First-principles data

We ran r²SCAN on ZnGe(SO$_4$)$_3$ (No. 161) and found that its maximum thickness-shear electromechanical coupling coefficient k² is 1.9 %, its maximum clamped-film piezoelectric constant e$_{31}$,f is 0.26 C/m2 and its max. energy harvesting FoM is 1.1 GPa.
When La$_2$YInO$_6$ (No. 14) is calculated with r²SCAN, the square root of the per-axis mean-square displacement (MSD) of La at 298 K is 0.078 Å, the square root of the per-axis mean-square displacement (MSD) of Y at 298 K is 0.066 Å, the square root of the per-axis mean-square displacement (MSD) of In at 298 K is 0.063 Å and the square root of the per-axis mean-square displacement (MSD) of O at 298 K is 0.095 Å.
When SrCu2F6 (C2/m) is calculated with r2SCAN and HSE06, the wavenumber of the highest-lying longitudinal polar phonon is 553 cm-1.
We ran r2SCAN+U on CrSiF$_6$ (No. 2) (300 K) and found that its phonon thermal conductivity in the a direction inside one 100 nm grain is 3.5 W/m·K, its grain-interior phonon thermal conductivity parallel to b at 100 nm grain size is 2.9 W/m·K and its c-axis lattice thermal conductivity of a single 100 nm grain is 4.7 W/m·K.
We ran r2SCAN+U on MgNi2IrO6 (R3) (at 300 K) and found that its lattice thermal conductivity κ$_L$ is 11 W/m·K, its k$_L$ (no isotope scattering) is 11 W/m·K, its lattice thermal conductivity at a grain size of 100 nm is 6.2 W/m·K, its thermal diffusivity of the lattice is 3.6 mm²/s, its C$_V$ per unit volume is 3.07 MJ/(m³ K) and its specific-heat-weighted anharmonic phonon linewidth in percent of frequency is 1.4.
We ran r2SCAN+rVV10 on Ba$_3$Si$_2$As$_4$ (No. 15) and found that its rms displacement of As along the a axis at 298 K is 0.107 Å, its rms displacement of As along the b axis at 298 K is 0.096 Å and its As c-axis RMS displacement at 298 K is 0.099 Å.
When half-Heusler YNiSb is calculated with r²SCAN (remark: signs depend on the cell's orientation), the optical-phonon contribution to the Pockels tensor element r$_{41}$ is -0.73 pm/V.
We ran r²SCAN on zircon-type ScAsO4 (I41/amd) (at 600 K) and found that its lattice thermal conductivity κ$_L$ is 5.1 W/m·K, its k$_L$ (no isotope scattering) is 5.1 W/m·K, its lattice thermal conductivity at a grain size of 100 nm is 4.3 W/m·K, its thermal diffusivity of the lattice is 1.6 mm²/s, its C$_V$ per unit volume is 3.24 MJ/(m³ K) and its specific-heat-weighted anharmonic phonon linewidth in percent of frequency is 3.6.
When Mg$_3$BiSb (No. 156) is calculated with r²SCAN, the NLO coefficient d$_{powder}$ is 7.82 pm/V, the maximum SHG coefficient d for parallel pump and harmonic polarizations is 11.2 pm/V and the Miller δ is 0.005 pm/V.
When ZnAl$_2$GeN$_4$ (No. 121) is calculated with r²SCAN, the static dielectric constant is 8.8.
We ran r2SCAN+rVV10 on YO(NO$_3$) (No. 54) (300 K) and found that its 50% thermal conductivity accumulation frequency at 100 nm grain size is 109 cm-1 and its 90% thermal conductivity accumulation frequency at 100 nm grain size is 477 cm-1.
We ran r²SCAN on Y$_2$Si(PO$_4$)$_2$(P$_2$O$_7$) (No. 18) and found that its formation enthalpy is -2.93 eV/atom.
When hole transport in RuTe$_2$ (No. 205) is calculated with r2SCAN with spin–orbit coupling (remark: The undoped crystal's own electrons and holes change the coefficient by 10 μV/K or more up to 10¹⁸ per cm³ at 300 K, up to 10²⁰ at 600 K and up to 10²¹ at 900 K, and the second set's often at heavier doping and lower temperature too. Those values, of which some even have their sign reversed, hang on the gap, and on giving electrons and holes the same relaxation time. r2SCAN usually makes a gap too narrow. HSE06 gives these bands a gap of 0.72 eV), the absolute Seebeck coefficient S(T = 600 K) at doping level N = 1e+18 cm⁻³ is -153 μV/K, the absolute Seebeck coefficient S(T = 600 K) at doping level N = 1e+19 cm⁻³ is -99 μV/K, the absolute Seebeck coefficient S(T = 600 K) at doping level N = 1e+20 cm⁻³ is 348 μV/K and the absolute Seebeck coefficient S(T = 600 K) at doping level N = 1e+21 cm⁻³ is 251 μV/K.
We ran r²SCAN on TaMnFeGe (No. 216) and found that its static dielectric constant is 61.5.
We ran r²SCAN on SrLa$_2$F$_8$ (No. 8) and found that its static dielectric constant is 10.1.
We ran r2SCAN+rVV10 on RbLaSe$_2$ (No. 166) and found that its square root of the per-axis mean-square displacement (MSD) of Rb at 0 K is 0.052 Å, its square root of the per-axis mean-square displacement (MSD) of La at 0 K is 0.037 Å and its square root of the per-axis mean-square displacement (MSD) of Se at 0 K is 0.045 Å.
We ran r2SCAN and HSE06 on Cu$_3$O$_2$F$_2$ (No. 14) and found that its vibrational frequency with the highest IR intensity is 394 cm-1, its integrated molar absorption coefficient of the strongest IR band is 309 km/mol, its total IR intensity is 1887 km/mol and its wavenumber of the highest-lying longitudinal polar phonon is 671 cm-1.
We ran r²SCAN on Sr(OH)I (No. 62) and found that its ion-clamped dielectric constant is 3.38, its ionic dielectric constant ε$_{ion}$ is 5.69, its refractive index (RI) is 1.84, its optical anisotropy Δn is 0.062, its R (below E$_g$) is 0.087 and its electronic contribution to the polarizability is 9.44 Å³ per formula unit.
When Nd3NiAlS7 (P63) is calculated with r²SCAN, the square root of the per-axis mean-square displacement (MSD) of Nd at 298 K is 0.091 Å, the square root of the per-axis mean-square displacement (MSD) of Ni at 298 K is 0.095 Å, the square root of the per-axis mean-square displacement (MSD) of Al at 298 K is 0.089 Å and the square root of the per-axis mean-square displacement (MSD) of S at 298 K is 0.092 Å.
When TmAgP$_2$Se$_6$ (No. 163) is calculated with r2SCAN and r2SCAN+rVV10, the wavenumber of the highest-lying longitudinal polar phonon is 454 cm-1.
We ran r²SCAN on LiSi2N3 (Cmc21) (at 600 K) and found that its median free path ℓ of the phonons that carry heat is 51 nm, its median group velocity v$_g$ of the heat carriers is 5.8 km/s and its τ$_{median}$ of heat-conducting phonons is 7.8 ps.
We ran r²SCAN on LaWN$_3$ (No. 161) and found that its elastic constant C$_{11}$ is 347 GPa, its elastic constant C$_{12}$ is 165 GPa, its elastic constant C$_{13}$ is 92.3 GPa, its elastic constant C$_{33}$ is 277 GPa, its elastic constant C$_{44}$ is 47.1 GPa and its elastic constant C$_{14}$ is 45.6 GPa.
We ran r²SCAN on CuZn$_2$MnSe$_4$ (No. 121) and found that its Se c-axis RMS displacement at 298 K is 0.109 Å and its root-mean-square displacement of selenium perpendicular to the c axis at 298 K is 0.109 Å.
We ran r²SCAN on La$_4$Cu$_4$O$_4$SeS$_3$ (No. 99) and found that its square root of the per-axis mean-square displacement (MSD) of La at 0 K is 0.033 Å, its square root of the per-axis mean-square displacement (MSD) of Cu at 0 K is 0.058 Å, its square root of the per-axis mean-square displacement (MSD) of O at 0 K is 0.056 Å, its square root of the per-axis mean-square displacement (MSD) of Se at 0 K is 0.043 Å and its square root of the per-axis mean-square displacement (MSD) of S at 0 K is 0.053 Å.